{"compound": "HP-vanadyl pyrophosphate", "method": "r2SCAN+U", "remark": "without scattering by spins", "r2SCAN+U BTE mean phonon thermal conductivity at room temperature neglecting phonon-isotope scattering [W/m-K]": 7.23}
{"compound": "Mg15CoO16", "space_group": "R-3m", "system": "temperature: 300", "method": "r2SCAN+U", "remark": "without scattering by spins", "r2SCAN+U BTE mean phonon thermal conductivity at room temperature neglecting phonon-isotope scattering [W/m-K]": 29.46}
{"compound": "CsK2Na3Mo6O12", "space_group": "P-3m1", "system": "temperature: 300", "method": "r2SCAN+U", "remark": "without scattering by spins", "r2SCAN+U BTE mean phonon thermal conductivity at room temperature neglecting phonon-isotope scattering [W/m-K]": 11.07}
{"compound": "La2Cu2O5", "space_group": "C2/c", "system": "temperature: 300", "method": "r2SCAN+U", "remark": "without scattering by spins", "r2SCAN+U BTE mean phonon thermal conductivity at room temperature neglecting phonon-isotope scattering [W/m-K]": 1.85}